Relaxed structures from a DFT study of interstitial C near the interface of amorphous HfO2 on amorphous InGaZn4O7

They can include metastable forms and reference structures, such as a clean host or a free molecule. Learned potentials proposed many of the starting structures, and made any amorphous part.

A periodic cell (CGa11Hf40In11O157Zn44), relaxed in r2SCAN:
264
Lattice="11 0 0 0 11 0 0 0 26.5684" pbc="T T T"
O 4.638 8.666 0.142
O 8.041 8.806 0.088
O 0.03 7.008 0.483
O 3.137 6.42 0.639
In 1.514 2.385 0.887
O 9.955 9.413 0.873
C 8.659 9.568 0.881
Zn 7.802 6.432 0.988
O 6.326 5.285 1.256
Zn 0.369 10.741 1.274
O 5.245 0.077 1.434
Zn 4.912 1.988 1.369
O 1.421 4.372 1.477
Zn 3.15 8.272 1.518
O 1.99 9.787 1.64
In 7.363 0.032 1.839
Zn 4.561 5.713 2.047
O 10.9 1.501 2.132
Zn 10.37 7.671 2.216
Zn 3.456 10.833 2.313
O 2.785 1.72 2.466
O 5.097 3.456 2.518
O 8.55 7.128 2.575
Zn 6.987 3.958 2.667
O 9.053 4.131 2.664
O 7.66 1.796 2.803
O 4.32 7.548 2.911
Ga 9.407 2.379 2.97
Zn 1.436 5.087 3.224
O 3.381 5.334 3.68
O 0.166 6.486 3.666
Zn 5.53 8.684 3.727
O 6.989 9.907 3.721
Zn 1.083 1.735 3.752
O 10.307 9.148 3.913
In 3.686 3.218 3.966
In 8.999 5.699 4.113
O 4.175 10.359 4.109
Zn 5.866 0.352 4.505
O 1.643 3.461 4.456
O 7.058 4.841 4.518
O 2.238 8.325 4.584
O 10.074 1.843 4.652
Ga 3.533 6.891 4.711
Zn 8.378 8.885 4.702
Ga 0.45 7.942 4.79
Zn 10.274 10.909 4.797
O 1.383 0.253 5.128
O 5.078 2.076 5.08
Ga 2.804 9.965 5.253
Zn 6.476 3.36 5.536
O 5.161 7.537 5.49
O 8.276 7.194 5.615
Zn 1.053 4.71 5.934
O 10.058 4.98 5.861
Zn 6.537 6.137 6.055
O 8.945 10.323 6.123
Zn 9.633 3.082 6.201
O 2.468 6.091 6.262
O 6.065 10.86 6.453
O 0.139 7.904 6.592
Ga 1.232 1.39 6.654
Zn 4.735 1.318 6.846
O 7.83 2.419 6.765
O 5.382 4.563 6.85
Zn 5.386 8.998 6.831
Ga 7.771 0.5 6.967
O 0.539 3.047 6.973
O 3.355 9.434 6.955
In 9.474 6.584 7.333
O 2.895 1.1 7.406
Zn 10.346 9.56 7.455
Zn 3.725 5.248 7.56
Zn 2.001 7.66 7.617
O 0.052 0.396 7.674
O 7.651 5.555 7.955
In 6.63 3.678 8.431
O 6.366 8.334 8.371
Ga 2.691 10.472 8.499
O 5.254 2.057 8.556
O 10.723 5.6 8.74
O 7.746 0.283 8.774
Zn 0.661 3.911 8.767
O 9.432 8.395 8.766
O 1.382 9.173 8.787
O 2.63 4.16 8.913
O 3.473 6.931 8.866
Zn 3.331 2.37 9.242
Ga 0.236 0.958 9.435
Zn 4.653 8.367 9.49
In 6.755 6.469 9.616
O 4.21 10.265 9.627
Zn 5.776 0.559 9.651
O 2.042 0.805 9.834
O 10.662 2.624 9.83
In 7.743 9.354 9.809
O 5.345 4.917 10.027
Zn 8.297 1.394 10.422
O 7.384 3.151 10.436
In 10.963 8.967 10.368
O 10.121 10.904 10.397
In 3.292 5.533 10.475
Ga 10.303 5.944 10.471
O 8.451 6.15 10.89
O 6.065 8.014 10.882
O 6.941 -0.001 11.114
O 4.076 2.11 11.071
O 0.589 7.119 11.07
Zn 5.582 3.372 11.353
In 3.331 0.008 11.542
O 8.963 8.88 11.523
Zn 8.431 4.299 11.649
O 10.426 4.58 11.738
Zn 10.77 2.652 11.781
O 1.59 9.805 11.927
O 2.275 4.609 12.095
O 3.724 6.89 12.138
Zn 2.087 7.968 12.182
Zn 9.391 10.66 12.246
O 9.09 1.627 12.304
Zn 2.736 2.692 12.404
Zn 8.292 7.399 12.551
Ga 5.176 7.968 12.583
O 4.707 9.757 12.605
Zn 6.383 10.786 12.943
O 1.014 1.84 12.984
Zn 0.584 5.461 13.073
O 5.142 4.011 13.165
O 6.541 7.03 13.433
O 3.686 0.952 13.476
O 8.186 4.125 13.58
Zn 3.509 5.151 13.586
Zn 1.037 10.883 13.684
O 6.54 1.619 13.786
O 1.372 7.147 13.779
Ga 8.264 2.29 13.859
O 9.534 6.682 13.893
O 10.201 9.997 13.876
Zn 6.476 5.09 13.973
Zn 10.73 8.146 14.31
O 7.144 9.581 14.284
O 2.95 3.229 14.418
O 10.935 4.29 14.647
Zn 4.068 10.27 14.604
Hf 4.8 2.237 14.66
O 4.501 8.225 14.739
O 2.165 9.745 14.886
Hf 1.129 2.706 14.979
O 9.304 1.537 15.18
Hf 9.272 5.266 15.332
O 3.106 5.777 15.398
Hf 2.559 7.73 15.412
Hf 8.723 10.329 15.356
Hf 6.49 7.839 15.528
O 0.96 0.878 15.617
O 7.252 5.896 15.619
O 4.749 0.695 16.015
O 5.116 3.777 16.012
O 8.452 8.348 16.107
O 8.188 3.768 16.234
O 0.623 7.952 16.153
O 7.512 0.464 16.522
O 10.223 10.008 16.615
O 1.825 3.319 16.818
Hf 1.284 10.288 16.858
Hf 3.389 4.626 17.045
O 5.347 6.556 17.002
O 5.854 9.09 17.014
O 9.796 6.025 17.134
Hf 8.72 2.061 17.195
O 2.861 8.78 17.193
Hf 6.577 4.706 17.352
Hf 10.074 8.038 17.442
Hf 5.823 0.053 17.646
O 10.238 3.502 18.04
O 1.931 0.691 18.094
Hf 4.425 7.914 18.177
O 10.138 1.028 18.282
O 7.216 2.841 18.304
O 2.938 6.195 18.25
Hf 0.892 2.301 18.505
O 4.852 4.244 18.467
O 0.276 9.411 18.649
O 7.65 5.816 18.74
O 8.712 8.665 18.887
O 7.474 0.254 18.98
O 4.695 9.868 18.956
O 5.052 1.474 19.191
O 2.28 3.765 19.25
Hf 9.538 5.085 19.154
O 0.306 6.866 19.312
Hf 9.356 10.589 19.531
O 5.609 7.382 19.782
Hf 1.855 5.67 20.019
Hf 4.156 3.209 20.054
Hf 7.634 7.63 20.211
Hf 7.18 1.949 20.261
Hf 1.041 8.737 20.346
O 8.614 3.626 20.353
O 0.587 1.987 20.519
O 2.781 7.59 20.497
O 2.356 10.291 20.548
Hf 4.314 10.954 20.54
O 10.929 4.653 20.706
O 8.957 1.097 20.805
O 9.019 6.417 20.844
O 5.886 3.392 21.045
O 3.607 5.055 21.108
O 10.845 10.324 21.051
O 3.294 1.649 21.201
O 8.335 9.483 21.289
O 6.143 0.488 21.385
Hf 9.952 2.713 21.563
Hf 4.651 7.357 21.604
Hf 1.518 0.684 21.805
O 4.694 9.413 21.85
O 10.929 7.98 22.05
O 6.686 7.92 22.084
O 1.428 5.985 22.221
Hf 10.248 5.859 22.367
O 7.862 2.481 22.616
Hf 6.603 9.986 22.629
O 5.66 5.857 22.654
Hf 9.845 9.815 22.828
O 10.784 1.158 22.942
Hf 6.573 4.044 22.867
O 1.601 9.72 22.993
O 1.794 3.359 23.051
Hf 3.025 4.797 23.086
O 10.274 3.933 23.2
O 8.2 5.453 23.19
O 3.545 7.264 23.318
O 4.621 3.505 23.533
Hf 1.527 7.711 23.462
O 8.249 10.836 23.573
O 2.233 1.004 23.769
O 8.764 8.182 23.786
Hf 7.056 6.988 23.974
O 5.61 0.634 24.132
O 10.973 6.632 24.357
O 6.033 8.902 24.423
Hf 0.469 2.542 24.475
Hf 7.771 1.54 24.601
Hf 3.919 1.943 24.645
O 10.771 9.49 24.717
O 2.505 5.699 24.847
O 7.149 3.575 24.868
Zn 9.075 4.376 24.976
Hf 1.765 10.422 24.987
O 9.511 2.127 25.135
O 5.637 6.158 25.248
O 2.235 8.445 25.271
Hf 3.97 7.223 25.492
Hf 9.84 7.863 25.538
O 2.276 2.889 25.603
O 3.594 0.079 25.717
O 10.945 4.154 25.737
O 8.41 6.333 25.704
Hf 5.474 10.338 25.85
O 0.767 0.769 26.141
O 4.888 2.706 26.207
Zn 5.891 4.374 26.152
O 7.143 0.494 26.258
Hf 1.217 5.521 26.422

A periodic cell (CGa11Hf40In11O157Zn44, charge +2), relaxed in r2SCAN:
264
Lattice="11 0 0 0 11 0 0 0 26.5684" pbc="T T T"
O 4.616 8.672 0.146
O 8.068 8.753 0.087
O 0.069 6.959 0.449
O 3.118 6.453 0.649
In 1.45 2.339 0.905
O 9.977 9.338 0.916
C 8.686 9.501 0.891
Zn 7.766 6.436 0.95
Zn 5.051 1.913 1.258
O 6.254 5.328 1.29
Zn 0.35 10.697 1.345
O 5.249 0.017 1.462
O 1.408 4.334 1.5
Zn 3.108 8.316 1.478
O 1.975 9.799 1.79
In 7.371 10.921 1.845
Zn 4.535 5.88 2.003
O 10.829 1.452 2.215
Zn 10.405 7.55 2.171
Zn 3.469 10.865 2.353
O 2.731 1.722 2.504
O 5.27 3.224 2.558
O 8.599 7.013 2.555
Zn 6.952 4.087 2.712
O 8.94 3.989 2.769
O 4.249 7.62 2.949
Ga 9.323 2.252 3.111
O 7.651 1.464 3.155
Zn 1.506 5.088 3.219
O 3.47 5.319 3.648
O 0.217 6.474 3.683
O 7 9.812 3.735
Zn 1.073 1.77 3.773
Zn 5.475 8.738 3.755
In 3.726 3.188 3.863
O 10.308 9.157 3.961
In 9.012 5.671 4.14
O 4.231 10.441 4.154
Zn 6.023 0.467 4.431
O 1.719 3.471 4.486
O 7.045 4.893 4.576
Ga 3.543 6.895 4.714
O 2.254 8.346 4.657
Zn 8.393 8.895 4.744
O 10.137 1.841 4.761
Ga 0.464 7.956 4.791
Zn 10.315 10.899 4.851
O 5.06 2.117 5.114
O 1.416 0.274 5.151
Ga 2.844 10.001 5.254
Zn 6.439 3.395 5.55
O 5.155 7.547 5.522
O 8.308 7.193 5.634
Zn 1.076 4.709 5.935
O 10.078 4.978 5.87
Zn 6.545 6.182 6.089
O 2.487 6.084 6.243
O 8.958 10.339 6.157
Zn 9.646 3.097 6.265
O 6.112 10.896 6.4
O 0.152 7.898 6.598
Ga 1.241 1.412 6.663
Zn 4.743 1.283 6.829
O 7.832 2.452 6.775
Zn 5.412 9.049 6.818
O 5.39 4.597 6.879
Ga 7.789 0.527 6.986
O 0.567 3.072 6.995
O 3.392 9.488 6.965
In 9.487 6.6 7.346
O 2.904 1.14 7.418
Zn 10.375 9.568 7.481
Zn 3.737 5.281 7.57
Zn 2.008 7.685 7.606
O 0.052 0.424 7.671
O 7.655 5.571 7.971
In 6.61 3.708 8.446
O 6.369 8.359 8.36
O 5.272 2.067 8.525
Ga 2.693 10.498 8.501
O 10.721 5.597 8.733
O 7.751 0.309 8.783
Zn 0.68 3.923 8.797
O 3.474 6.954 8.849
O 9.427 8.399 8.761
O 1.366 9.206 8.753
O 2.645 4.182 8.91
Zn 3.341 2.385 9.226
Ga 0.235 0.969 9.44
Zn 4.659 8.387 9.495
In 6.772 6.498 9.629
O 4.208 10.281 9.622
Zn 5.746 0.618 9.704
O 2.041 0.822 9.831
O 10.663 2.635 9.824
In 7.742 9.383 9.81
O 5.356 4.941 10.004
Zn 8.291 1.405 10.431
O 7.385 3.17 10.414
In 10.971 8.982 10.377
O 10.116 10.906 10.38
In 3.299 5.555 10.473
Ga 10.309 5.958 10.468
O 8.461 6.159 10.88
O 6.074 8.033 10.873
O 4.114 2.103 11.032
O 0.611 7.128 11.024
O 6.93 0.011 11.109
Zn 5.592 3.391 11.357
In 3.316 0.006 11.542
O 8.964 8.888 11.506
Zn 8.44 4.313 11.647
O 10.438 4.588 11.719
Zn 10.774 2.662 11.785
O 1.576 9.802 11.892
O 2.296 4.6 12.066
O 3.725 6.922 12.081
Zn 2.085 7.976 12.184
Zn 9.398 10.669 12.244
O 9.088 1.636 12.286
Zn 2.759 2.681 12.393
Zn 8.297 7.421 12.562
Ga 5.171 7.976 12.604
O 4.705 9.765 12.581
Zn 6.374 10.793 12.948
O 1.026 1.834 12.955
O 5.135 4.024 13.142
Zn 0.567 5.459 13.083
O 3.687 0.961 13.442
O 6.548 7.021 13.411
O 8.176 4.123 13.556
Zn 3.492 5.13 13.592
Zn 1.025 10.885 13.687
O 6.535 1.629 13.763
O 1.376 7.132 13.759
Ga 8.262 2.292 13.857
O 9.548 6.671 13.873
O 10.201 9.985 13.855
Zn 6.471 5.087 13.972
Zn 10.735 8.139 14.317
O 7.157 9.572 14.252
O 2.949 3.222 14.402
O 10.923 4.275 14.624
Zn 4.06 10.268 14.593
Hf 4.799 2.235 14.658
O 4.508 8.211 14.687
O 2.165 9.725 14.85
Hf 1.128 2.7 14.97
O 9.308 1.525 15.16
Hf 9.27 5.264 15.33
Hf 8.724 10.319 15.346
O 3.103 5.768 15.385
Hf 2.561 7.72 15.404
Hf 6.491 7.833 15.521
O 0.973 0.864 15.586
O 7.254 5.892 15.606
O 4.74 0.684 15.988
O 5.114 3.777 15.991
O 0.629 7.925 16.14
O 8.451 8.341 16.095
O 8.184 3.757 16.206
O 7.507 0.457 16.502
O 10.239 9.992 16.584
O 1.813 3.315 16.801
Hf 1.294 10.286 16.849
Hf 3.379 4.622 17.045
O 5.345 6.56 16.984
O 5.844 9.091 16.99
O 9.792 6.019 17.127
Hf 8.714 2.055 17.18
O 2.87 8.788 17.165
Hf 6.571 4.702 17.341
Hf 10.082 8.033 17.437
Hf 5.817 0.049 17.634
O 10.225 3.494 18.027
O 1.925 0.698 18.076
O 2.933 6.202 18.23
Hf 4.422 7.913 18.167
O 10.13 1.018 18.265
O 7.21 2.839 18.285
Hf 0.883 2.302 18.498
O 4.848 4.238 18.453
O 0.282 9.415 18.628
O 7.643 5.815 18.727
O 8.717 8.663 18.881
O 4.694 9.866 18.944
O 7.463 0.249 18.963
Hf 9.526 5.075 19.145
O 5.046 1.474 19.184
O 2.278 3.769 19.229
O 0.302 6.874 19.299
Hf 9.348 10.59 19.52
O 5.606 7.377 19.77
Hf 4.147 3.207 20.046
Hf 1.85 5.676 20.003
Hf 7.162 1.945 20.24
Hf 7.631 7.622 20.194
O 8.598 3.62 20.345
Hf 1.033 8.74 20.328
O 0.577 1.986 20.511
O 2.778 7.597 20.479
O 2.347 10.295 20.539
Hf 4.304 10.952 20.531
O 10.926 4.652 20.688
O 8.935 1.092 20.798
O 9.013 6.41 20.835
O 5.879 3.387 21.042
O 10.832 10.323 21.039
O 3.612 5.067 21.083
O 3.286 1.649 21.203
O 8.321 9.48 21.289
O 6.134 0.486 21.382
Hf 9.935 2.703 21.549
Hf 4.645 7.353 21.585
Hf 1.506 0.681 21.798
O 4.687 9.406 21.838
O 10.92 7.984 22.038
O 6.679 7.905 22.074
O 1.43 5.992 22.203
Hf 10.257 5.854 22.345
O 7.862 2.477 22.638
Hf 6.596 9.975 22.608
O 5.631 5.849 22.671
Hf 9.829 9.815 22.817
O 10.767 1.162 22.927
Hf 6.565 4.031 22.864
O 1.585 9.737 22.987
O 1.826 3.385 23.08
Hf 3.058 4.827 23.069
O 10.28 3.927 23.184
O 8.187 5.44 23.186
O 3.53 7.263 23.306
Hf 1.518 7.729 23.438
O 4.62 3.504 23.538
O 8.225 10.82 23.586
O 2.183 1.021 23.791
O 8.76 8.164 23.781
Hf 7.05 6.981 23.959
O 5.579 0.667 24.16
O 10.989 6.617 24.329
Hf 0.443 2.569 24.448
O 6.008 8.906 24.418
Hf 7.763 1.537 24.603
Hf 3.871 1.964 24.64
O 10.759 9.48 24.715
O 7.134 3.571 24.891
O 2.549 5.678 24.866
Zn 9.042 4.383 24.966
Hf 1.736 10.427 24.993
O 9.511 2.096 25.134
O 5.642 6.182 25.269
O 2.229 8.458 25.26
Hf 3.961 7.237 25.47
Hf 9.859 7.827 25.51
O 2.203 2.898 25.637
O 3.568 0.095 25.736
O 10.892 4.16 25.734
O 8.408 6.312 25.699
Hf 5.449 10.342 25.834
Zn 5.856 4.402 26.14
O 0.753 0.706 26.231
O 4.811 2.773 26.209
O 7.108 0.514 26.303
Hf 1.237 5.45 26.402

A periodic cell (CGa11Hf40In11O157Zn44, charge +2), relaxed in r2SCAN:
264
Lattice="11 0 0 0 11 0 0 0 26.5684" pbc="T T T"
O 4.369 8.642 0.214
O 9.27 2.518 0.479
O 10.966 7.083 0.542
O 2.94 6.472 0.683
O 6.818 8.854 0.828
In 1.419 2.432 0.903
O 9.717 9.444 0.866
Zn 7.411 6.989 1.073
Zn 0.15 10.718 1.163
O 6.197 5.483 1.292
O 1.912 9.987 1.325
Zn 5.961 1.734 1.415
O 1.233 4.412 1.474
Zn 2.844 8.344 1.546
O 5.229 10.919 1.515
In 7.966 10.401 1.612
Zn 4.448 5.953 1.969
Zn 3.373 0.026 2.148
O 10.872 1.435 2.171
Zn 10.175 7.835 2.208
O 7.793 1.306 2.409
O 5.351 3.213 2.439
O 2.65 1.808 2.472
Zn 5.584 8.991 2.484
Zn 6.907 4.292 2.713
O 8.444 7.146 2.73
O 8.875 4 2.798
Ga 9.279 2.24 2.944
O 4.233 7.731 2.88
Zn 1.468 5.107 3.231
O 3.458 5.354 3.589
O 0.121 6.454 3.648
O 7.033 9.827 3.565
In 3.767 3.17 3.726
Zn 1.038 1.773 3.776
O 10.272 9.122 3.904
O 3.99 10.542 3.99
In 9.019 5.663 4.146
Zn 5.805 0.171 4.349
O 1.741 3.474 4.447
O 2.196 8.316 4.529
O 9.974 1.801 4.64
O 7.032 4.866 4.611
Ga 3.602 6.964 4.638
Zn 8.239 8.732 4.601
Ga 0.417 7.899 4.769
Zn 10.203 10.866 4.783
O 5.074 2.029 4.987
O 1.288 0.238 5.116
Ga 2.76 9.977 5.169
Zn 6.397 3.331 5.511
O 8.283 7.152 5.676
O 5.052 7.349 5.705
Zn 1.061 4.659 5.919
O 10.057 4.933 5.879
Zn 6.517 6.113 6.112
O 8.878 10.286 6.097
Zn 9.582 3.046 6.181
O 2.412 6.073 6.22
O 6.021 10.813 6.349
O 0.111 7.898 6.574
Ga 1.191 1.335 6.652
Zn 4.695 1.285 6.738
O 7.778 2.382 6.743
Zn 5.373 8.952 6.734
Ga 7.703 0.457 6.926
O 0.501 2.993 6.947
O 5.345 4.465 6.883
O 3.303 9.442 6.882
In 9.473 6.547 7.342
O 2.871 1.093 7.372
Zn 10.253 9.534 7.405
Zn 3.712 5.277 7.483
Zn 2.002 7.658 7.546
O 0.035 0.333 7.685
O 7.626 5.501 7.967
O 6.357 8.322 8.337
In 6.575 3.633 8.432
O 5.231 1.989 8.488
Ga 2.676 10.447 8.457
O 7.704 0.245 8.739
Zn 0.656 3.881 8.742
O 10.695 5.56 8.749
O 3.473 6.898 8.831
O 9.413 8.363 8.761
O 1.413 9.119 8.794
O 2.619 4.142 8.879
Zn 3.326 2.348 9.195
Ga 0.227 0.927 9.434
Zn 4.642 8.345 9.429
Zn 5.756 0.518 9.608
In 6.744 6.446 9.603
O 4.195 10.236 9.588
O 2.038 0.777 9.803
O 10.675 2.599 9.825
In 7.722 9.33 9.794
O 5.339 4.892 10.023
In 10.954 8.944 10.331
Zn 8.27 1.352 10.423
O 7.367 3.116 10.415
In 3.282 5.51 10.441
O 10.097 10.879 10.383
Ga 10.283 5.918 10.479
O 6.054 7.992 10.844
O 8.428 6.121 10.888
O 4.063 2.099 11.036
O 0.554 7.108 11.078
O 6.91 10.979 11.091
Zn 5.57 3.35 11.359
O 8.94 8.863 11.509
In 3.323 10.995 11.515
Zn 8.411 4.27 11.652
O 10.412 4.56 11.746
Zn 10.769 2.635 11.779
O 1.58 9.805 11.919
O 2.279 4.598 12.075
O 3.706 6.89 12.098
Zn 2.067 7.966 12.18
Zn 9.393 10.633 12.241
O 9.081 1.611 12.298
Zn 2.746 2.68 12.406
Ga 5.166 7.957 12.54
Zn 8.282 7.386 12.552
O 4.696 9.741 12.58
Zn 6.365 10.784 12.934
O 1.016 1.844 12.995
Zn 0.566 5.466 13.075
O 5.141 4.014 13.157
O 6.517 7.039 13.43
O 3.711 0.956 13.456
O 8.175 4.123 13.587
Zn 3.501 5.158 13.57
Zn 1.03 10.89 13.685
O 6.54 1.615 13.779
O 1.363 7.152 13.786
Ga 8.267 2.287 13.861
O 9.523 6.691 13.904
O 10.192 10.005 13.883
Zn 6.468 5.092 13.992
Zn 10.723 8.154 14.322
O 7.139 9.601 14.292
O 2.958 3.232 14.429
Zn 4.056 10.278 14.596
Hf 4.808 2.243 14.666
O 10.933 4.309 14.663
O 4.486 8.253 14.763
O 2.15 9.761 14.893
Hf 1.133 2.724 14.991
O 9.297 1.554 15.2
Hf 9.272 5.286 15.357
O 3.118 5.796 15.383
Hf 2.546 7.748 15.423
Hf 8.718 10.359 15.363
Hf 6.473 7.867 15.527
O 0.965 0.903 15.638
O 7.25 5.922 15.626
O 4.745 0.713 16.033
O 5.142 3.797 16.013
O 8.44 8.381 16.131
O 0.61 7.978 16.176
O 8.199 3.793 16.271
O 7.504 0.493 16.541
O 10.218 10.046 16.63
O 1.825 3.35 16.84
Hf 1.282 10.316 16.874
Hf 3.402 4.652 17.031
O 5.343 6.576 17.026
O 5.849 9.115 17.028
Hf 8.714 2.077 17.235
O 9.792 6.058 17.169
O 2.855 8.805 17.207
Hf 6.58 4.742 17.372
Hf 10.046 8.086 17.451
Hf 5.825 0.074 17.654
O 1.936 0.713 18.119
O 10.234 3.525 18.113
O 2.93 6.207 18.249
Hf 4.413 7.944 18.191
O 10.149 1.059 18.322
O 7.257 2.911 18.372
Hf 0.915 2.33 18.529
O 4.854 4.261 18.474
O 0.256 9.457 18.691
O 7.649 5.864 18.782
O 8.713 8.716 18.935
O 7.507 0.324 19.002
O 4.701 9.899 18.978
O 5.084 1.514 19.232
Hf 9.528 5.114 19.179
O 2.29 3.781 19.298
O 0.323 6.914 19.392
Hf 9.369 10.638 19.576
O 5.619 7.43 19.806
Hf 1.882 5.704 20.036
Hf 4.166 3.244 20.071
Hf 7.639 7.655 20.237
Hf 7.185 1.991 20.311
Hf 1.034 8.765 20.369
O 8.591 3.698 20.482
O 2.811 7.647 20.469
O 0.62 2.004 20.564
O 2.372 10.307 20.587
Hf 4.335 10.992 20.558
O 10.953 4.673 20.72
O 8.974 1.151 20.874
O 9.043 6.455 20.869
O 5.887 3.453 21.097
O 3.631 5.128 21.112
O 10.86 10.378 21.131
O 3.306 1.668 21.215
O 6.169 0.489 21.415
O 8.325 9.528 21.35
Hf 10.009 2.753 21.569
Hf 4.648 7.44 21.6
Hf 1.564 0.685 21.849
O 4.706 9.457 21.901
O 6.692 7.914 22.132
O 10.898 8.057 22.125
Hf 10.319 5.916 22.337
O 1.444 6.071 22.252
O 7.76 2.472 22.716
O 5.547 5.874 22.702
Hf 6.609 9.987 22.669
Hf 6.645 4.144 22.869
Hf 9.799 9.894 22.889
O 10.857 1.337 23.048
O 2.035 3.529 23.068
Hf 3.322 4.989 23.138
O 1.678 9.802 23.081
O 10.328 3.979 23.216
O 8.225 5.585 23.254
O 3.514 7.277 23.337
Hf 1.479 7.777 23.518
O 8.229 10.986 23.607
O 4.784 3.533 23.688
O 2.319 1.11 23.817
O 8.678 8.391 23.918
O 5.648 0.558 24.14
Hf 7.029 7.088 24.105
Hf 0.805 2.719 24.333
O 10.907 6.723 24.463
O 5.95 8.857 24.491
Hf 7.338 1.523 24.583
O 10.785 9.614 24.735
Hf 4.017 1.962 24.83
Zn 9.158 4.698 24.904
O 2.462 5.721 24.881
O 7.43 3.674 24.955
Hf 1.799 10.503 25.071
O 5.553 6.128 25.281
O 2.169 8.475 25.306
Hf 3.876 7.221 25.52
O 2.498 2.957 25.731
O 10.947 4.098 25.672
Hf 9.814 8.078 25.672
O 3.662 0.093 25.755
O 8.286 6.68 25.827
O 0.675 0.988 26.026
C 9.205 2.052 26.025
Hf 5.525 10.154 26.088
O 5.469 2.452 26.159
Zn 6.042 4.388 26.226
O 7.295 0.324 26.281
Hf 1.117 5.609 26.439
